First-principles data

With PET-MAD-S 1.6 (machine-learned potential), we obtain for Si incorporated on the B sublattice (Si_B) (next to 4 Hf and 2 Ta) in TaHfB2 (P4/mmm, tetragonal) (1 in 16) a substitution energy of 1.08 eV.
With PBEsol, we obtain for the (100) surface of MoPtNi (Imm2) (6.7 Å film) a vacuum work function of 4.81 eV.
Calculations on the baddeleyite titanium dioxide(010) surface (4.9 Å film) with PBEsol yield an average nearest-neighbor distance ⟨dNN⟩ of 1.804 Å, a z_max − z_min of the slab's atomic positions of 4.377 Å and a shortest interatomic contact of 1.776 Å.
With PBEsol, we obtain for the MnP-type palladium monosilicide(010) surface (Pnma, orthorhombic) (8.7 Å film) a vacuum work function of 4.75 eV.